Computed values

CaPd4P2 (P42/mnm), (001) surface, 5.5 Å film; HISS (remark: doubtful: it includes the strain energy of another functional's geometry); γ_surf 1.2 J m⁻²